Computed values

Task: estimate the ωB97M-V//ωB97X-D3(BJ) result for the gas-phase dissociation SiH2(NHtBu)⁻ → SiH(NHtBu)⁻ + H (remark: not checked against measurements).
Answer: reaction energy for dissociation at 0 K 3.28 eV

Task: estimate the ωB97M-V//ωB97X-D3(BJ) result for the gas-phase dissociation In(MeCp) → In + MeCp (remark: not checked against measurements).
Answer: BDE(0 K) 3.04 eV

Q: What does CCSD(T)//ωB97X-D3(BJ) give for the gas-phase dissociative ionization e⁻ + AlMe(OH) → AlMe⁺ + OH + 2 e⁻ (remark: not checked against measurements)?
A: The thermodynamic threshold energy at 0 K is 11.80 eV.

Q: What does ωB97M-V with measured sublimation enthalpies and rev-vdW-DF2's formation energy of the solid give for the reaction Ni(CH2CHCH2)Cp(g) + 3 SiH2I2(g) → NiSi2(s) + CpH(g) + CH3CHCH2(g) + SiI2(g) + 4 HI(g) (remark: this method missed its lab check)?
A: The change in enthalpy on reaction, ΔH, at 298 K is 1.04 eV.

Task: estimate the harmonic transition-state theory on RPBE//rev-vdW-DF2 result for the reaction Ta(N(CH3)2)4* → Ta(N(CH3)2)3* + N(CH3)2* on N-terminated ε-TaN(10-11).
Answer: log10(k_1/s⁻¹), forward step, T = 200 °C 13.0, log10(k_1/s⁻¹), forward step, T = 300 °C 13.1, log10(k_1/s⁻¹), forward step, T = 400 °C 13.1 and log10 of the reverse reaction rate per site in s⁻¹ at unit coverages and 300 °C -5.9

Task: estimate the optB88-vdW//rev-vdW-DF2 result for the elementary step *SiOC(CH3)(CHC(CH3)(O)) → *acac + *Si over Cu(111) (acac: acetylacetonate) (remark: not checked against measurements).
Answer: reaction energy at infinite separation of the adsorbed species 0.57 eV

Task: estimate the r²SCAN+rVV10 result for a supported Ru_6 cluster on 1L HfS2 (1T polytype) (lowest form found, unreacted with the surface) (remark: this method missed its lab check; a much lower form may have been missed; a larger cell may hold a lower, longer shape; rests on an intact structure that is metastable against reacting with the surface; the flat form isn't level).
Answer: energy to split into supported clusters of 4 and 2 atoms 0.23 eV

Q: What does PBEsol ΔSCF on r²SCAN+rVV10 geometries give for a C atom (in C6H10; bonded to 3 H and C; one of 2 alike) of reacted 3-hexyne (inserted into a surface Si-Si bond) on H-covered Si(100)-p(2×1) with all dimers doubly occupied (one H per dimer Si) (coverage 0.85 per nm²) (remark: other products may be lower)?
A: The C 1s XPS binding energy referred to the vacuum level of the surface before adsorption and calibrated to a single measured peak is 289.53 eV.

Q: What does RPBE//rev-vdW-DF2 give for the reaction MoHCp(CO)* → MoCp(CO)* + H* on Mo(110) (remark: the top lies below the separated reactants or products)?
A: The E_TS − E_IS, with the adsorbed reactant as initial state is 0.39 eV.

Q: What does ωB97M-V//ωB97X-D3(BJ) give for gaseous W(CO)(N2) (name: carbonyl(dinitrogen)tungsten) (remark: the singlet is spin-contaminated, so the true gap may differ much; a ground state's spin is unsure)?
A: The E_el(S = 0) − E_el(S = 2) is 0.38 eV.

Task: estimate the ωB97X-D3(BJ) result for gaseous Ru(C2H4)(CO)3⁺ (doublet, cation of: tricarbonyl(ethylene)ruthenium).
Answer: shortest center-to-ligand Ru-C distance 1.962 Å, longest center-to-ligand Ru–C distance 2.330 Å, smallest C–Ru–C valence angle 91 °, largest ∠C–Ru–C 179 °, smallest C-Ru-C2H4 angle 89 degrees and largest C-Ru-C2H4 angle 180 degrees

Task: estimate the r²SCAN+rVV10 result for the etch step (*N)SiF3 + HCl(g) + H2O(g) → *NH + H2O(g) + SiClF3(g) (HCl breaking the last Si-N back bond, with H2O as the proton's relay; once the site has reacted with 2 HF; the site also has a dative bond) on β-Si3N4(0001) with 6.0 NH2 and 6.0 NH per nm² (1.50 nm² cell) (remark: other bonds change too; the reference surface relaxed to a lower form; the saddle covers only a later part of the step).
Answer: lower bound on the imaginary frequency of the transition state 166 1/cm

Q: What does LAK on r²SCAN geometries give for an In atom (bonded to 5 O; 3.18 Å from the defect) at an O vacancy holding one H (charge +1; as H on metal; the missing O was bonded to 2 Ga and 1 Zn; nearest metals Ga at 1.7 Å, Ga at 1.9 Å, Zn at 2.0 Å, In at 3.2 Å and Zn at 3.4 Å) in amorphous In-Ga-Zn oxide (In:Ga:Zn = 1:1:2) (remark: such values missed their lab check, which had only other elements; a learned potential made the glass)?
A: The ¹¹⁵In quadrupolar coupling constant C_Q is -315 MHz.

Q: What does B2GP-PLYP-D3(BJ)//ωB97X-D3(BJ) give for the gas-phase ion-pair formation e⁻ + RhO(OH) → Rh(OH)⁺ + O⁻ + e⁻ (remark: not checked against measurements; a ground state's spin is unsure)?
A: The thermodynamic threshold energy at 0 K is 11.38 eV.

Q: What does ωB97M-V//ωB97X-D3(BJ) give for gaseous GeCl2(OMe2) (name: dichloro(dimethyl ether)germanium)?
A: The proportion of Cl 3p character in the vertically ionised molecular orbital is 46 %, the proportion of Ge 4s character in the vertically ionised molecular orbital is 27 %, the proportion of Ge 4p character in the vertically ionised molecular orbital is 21 % and the r_rms (ionized orbital, vertical ionization) is 2.0 Å.

Task: estimate the r²SCAN ΔSCF on r²SCAN+rVV10 geometries result for an As atom (bonded to 3 Ir of the surface) of reacted AsH3 (split into As (on Ir) and 3 × H (on Ir)) on bare Ir(111) (coverage 0.98 per nm²) (remark: not checked against measurements; other products may be lower).
Answer: work-function-corrected As 3d5/2 binding energy shift vs. As with 3 bonded H neighbours in AsH3 vapour (Φ of the adsorbate-free surface added) -2.74 eV, arsenic 3d5/2 chemical shift (initial-state part, relative to arsenic bonded to 3 H in AsH3 vapour, after adding the work function of the surface without adsorbates) 1.48 eV and core-hole screening part of ΔE_B(As 3d5/2) relative to As coordinated by 3 H in AsH3(g), with the adsorbate-free work function Φ added -4.22 eV